LaAuGa₂ in No. 166, neutral La antisite on the Au site (LaAu), simulation box of 32 atoms | DFT (r2SCAN) | DOS near EF (about ±0.4 eV): 0.434 states/eV per atom
Cu₃AsSe₄ in No. 215, substitutional Si impurity at the As site (SiAs), 1 in every 8 substituted | EV93 | DOS near EF (about ±0.4 eV): 0.460 states/eV per atom
MgLa₂InN in No. 123, substitutional Pb impurity at the Mg site (PbMg), 1 in every 6 substituted | MS1 | DOS near EF (about ±0.4 eV): 0.381 states/eV per atom
Hf₃Co₂Ge₃ in No. 63 | DFT (r2SCAN) | DOS near EF (about ±0.4 eV): 0.630 states/eV per atom
ZrNb₅N₆ in No. 155, neutral vacancy on the Zr sublattice (VZr), simulation box of 48 atoms | hybrid DFT (HSE06) | DOS near EF (about ±0.4 eV): 0.220 states/eV per atom
YRuIn3 in Pm-3m | hybrid DFT (HSE06) | DOS near EF (about ±0.4 eV): 0.337 states/eV per atom
PdAu₃Al in No. 12 | DFT-PBEsol | DOS near EF (about ±0.4 eV): 0.310 states/eV per atom
HfPt₉Zn₂ in No. 123, substitutional Pd impurity at the Pt site (PdPt) (site 3 of 4), 1 in every 18 substituted | DFT-PBEsol | DOS near EF (about ±0.4 eV): 0.683 states/eV per atom